r2SCAN+rVV10 gives glassy Si67N23O10 (at.%, mass density 2.192 g cm⁻³) (remark: a learned potential made the glass) an E of 108 GPa, a mean coordination of 3.51, an average distance between bonded atoms of 2.058 Å, an energy of formation ΔEf of -0.629 eV per atom and a scalar pressure of -3.5 GPa.

a learned potential gives glassy Ga10Si8Te82 (at.%) a density of 5.288 g cm⁻³, a number density of atoms of 27.97 atoms/nm³ and a mean coordination number ⟨r⟩ of 2.578.

r2SCAN+rVV10 gives glassy Ta2O5–Al2O3–Nb2O5 (51 mol% Ta2O5, 29 mol% Al2O3, 20 mol% Nb2O5) (remark: a learned potential made the glass) a density of 5.958 g cm⁻³, an E of 89.2 GPa, an average number of nearest neighbors per cation of 5.30, an average distance between bonded atoms of 1.919 Å and an energy of formation ΔEf of -3.02 eV per atom.

r2SCAN+rVV10 gives amorphous Hf42Si30Al28 oxide (remark: a learned potential made the glass) a density of 5.632 g cm⁻³, an E of 110 GPa, an average number of nearest neighbors per cation of 5.09, an average distance between bonded atoms of 1.917 Å and an energy of formation ΔEf of -3.33 eV per atom.